Formula; Method; d_min (film–substrate) [Å]; Interface dipole potential [eV]
orthorhombic PtO2(010) covered by tetragonal TiAl3(112); r2SCAN+rVV10; 1.80; -3.08
rhombohedral RbLaS2(0001) covered by trigonal Ti2O(0001); r2SCAN+rVV10; 2.85; 3.23